- monoclinic In₁₂P₆BiSb₄As (Cm): DFT (LDA) (remark: doubtful: it includes the strain energy of another functional's geometry) energy of mixing from In6P3Sb2As and In6P3BiSb2 in the Cm structure 0.972 meV/atom